First-principles data

| compound | symmetry | method | bulk modulus [GPa] |
|---|---|---|---|
| BaMgGe | P4/nmm | DFT-r2SCAN | 35 |
| AgAl<sub>15</sub>O<sub>24</sub> | R3 | DFT-r2SCAN | 247 |
| Cu<sub>2</sub>CdSiSe<sub>4</sub> | P-42m | r2SCAN+rVV10 | 70 |
| Mg<sub>2</sub>BiI | I-42d | r2SCAN+rVV10 | 25 |